Within N12, Y2CoSn3 (Cm) is found to have an energy of formation of -0.6 eV per atom.

TiAlTa2C4 (P2/m, monoclinic) was studied in HSE06 hybrid DFT, where its energy of formation equals -0.6 eV per atom.

Within r2SCAN meta-GGA, Nb2TiAlC2 (P63mc, hexagonal) is found to have an energy of formation of -0.8 eV per atom.

Within SCAN+rVV10, BaZnS2O8 (R-3) is found to have an energy of formation of -2.1 eV per atom.

LaTi2NiPd (I4mm) was studied in MACE-MPA-0 (machine-learned potential), where its energy of formation equals -0.3 eV per atom.

Within PET-OMAD-S (machine-learned potential), CdZn3Se3Te (Pmm2, orthorhombic) is found to have an energy of formation of -0.6 eV per atom.

Within DFT (PBEsol), Ag2Ni3Sn2 (R-3m, rhombohedral) is found to have an energy of formation of -0.1 eV per atom.

Hf4N2AsSb (P-6m2, hexagonal) was studied in r2SCAN meta-GGA, where its energy of formation equals -1.2 eV per atom.

Within r2SCAN meta-GGA, In3GaP4 (R-3m) is found to have an energy of formation of -0.1 eV per atom.

Within r2SCAN meta-GGA, CsInS2 (C2/c) is found to have an energy of formation of -1.2 eV per atom.

MgGaAl (I4mm) was studied in SCAN, where its energy of formation equals 0.0 eV per atom.

Within PET-OMat-S (machine-learned potential), Ti3WC2As2 (P3m1, trigonal) is found to have an energy of formation of -0.7 eV per atom.

Within HSE06 hybrid DFT, Mn2RuSi (F-43m, cubic) is found to have an energy of formation of -0.3 eV per atom.

Ba2ScBiO6 (Fm-3m) was studied in RPA@r2SCAN, where its energy of formation equals -2.7 eV per atom.

CdMg4S2Se3 (R3m, rhombohedral) was studied in r2SCAN meta-GGA, where its energy of formation equals -1.4 eV per atom.

Within r2SCAN meta-GGA, AgMg2GaS4 (I-42m, tetragonal) is found to have an energy of formation of -1.2 eV per atom.

Within r2SCAN meta-GGA, Al5As3Sb2 (I-4m2, tetragonal) is found to have an energy of formation of -0.5 eV per atom.

Ga2In2Te5Se (Cm, monoclinic) was studied in rVV10, where its energy of formation equals -0.3 eV per atom.

Within r2SCAN+SOC, RbPSSe2 (Immm, orthorhombic) is found to have an energy of formation of -0.7 eV per atom.

Within mBEEF, SnHfO3 (R3m, rhombohedral) (remark: doubtful: it includes the strain energy of another functional's geometry) is found to have an energy of formation of -2.7 eV per atom.

YOI (R-3m) was studied in PBEsol+D3(BJ), where its energy of formation equals -3.0 eV per atom.

TiRuCu2 (P4/mmm) was studied in MACE-MPA-0 (machine-learned potential), where its energy of formation equals -0.2 eV per atom.

Within PET-MAD-S 1.6 (machine-learned potential), KLiBe2Bi2 (P-3m1, trigonal) is found to have an energy of formation of -0.2 eV per atom.

Within mBEEF, Ta4CN3 (Pmm2, orthorhombic) is found to have an energy of formation of -0.9 eV per atom.

Cs2SeF2BrCl3 (Fmm2) was studied in rMS-RPBEl, where its energy of formation equals -1.4 eV per atom.

Within revTPSS, Zr3S5Te (P3m1, trigonal) (remark: doubtful: it includes the strain energy of another functional's geometry) is found to have an energy of formation of -1.5 eV per atom.

Within r2SCAN meta-GGA, Ag2GeO3 (silver metagermanate) (Cc, monoclinic) is found to have an energy of formation of -0.9 eV per atom.

CdPbF6 (R-3) was studied in SevenNet-l3i5 (machine-learned potential), where its energy of formation equals -1.9 eV per atom.

Within DFT (PBEsol), GaIn3P3Sb (Cm, monoclinic) is found to have an energy of formation of -0.1 eV per atom.

Within DFT (PBEsol), Cs2PbBr2ClI (I4mm) is found to have an energy of formation of -1.5 eV per atom.

Sn4SiGe3 (R3m) was studied in DFT (PBEsol), where its energy of formation equals 0.1 eV per atom.

La4ZnIn (P4/mmm, tetragonal) was studied in r2SCAN meta-GGA, where its energy of formation equals -0.3 eV per atom.